DFT results

* Ni2Cu5 in C2/m, (100) surface, 7.9 Å film: PBE work function 4.59 eV
* Na₃AlP₂ in C2/c, #15: PBEsol a-axis lattice constant 9.026 Å, b-axis length 13.20 Å, lattice parameter c 6.008 Å
* In₅As₂Sb₃ in Cm, #8, neutral antimony-site vacancy (V_Sb) (site 1 of 3), 30-atom cell, from the pure elements: PBE+D3 (remark: doubtful: it includes the strain energy of another functional's geometry) energy of formation 2.09 eV
* ZrPtSi in Pnma, #62: rev-vdW-DF2 (remark: doubtful: it includes the strain energy of another functional's geometry) ΔEf -1.16 eV per atom